| Crystal | Space group | Theory | Result |
|---|---|---|---|
| orthorhombic HfTa2Fe2CuInSb2 | Imm2 | r2SCAN meta-GGA | density 11.01 g/cm³; energy above competing phases 114 meV/atom; cohesive energy 4.90 eV/atom |
| monoclinic CsPb5ScO12 (cesium lead scandium oxide) | C2/m | r2SCAN+rVV10 | formation energy -1.48 eV per atom |